Simulation summary

r²SCAN run on PbHfF₆ (space group Cmme) finished: ε_inf = 2.84, frequency of the lowest-lying optical mode = -33 cm⁻¹, maximum zone-center phonon frequency with LO-TO splitting = 571 cm⁻¹, maximum principal refractive index n_max = 1.69, maximum principal value of the hafnium Born effective charge tensor = 5.19 e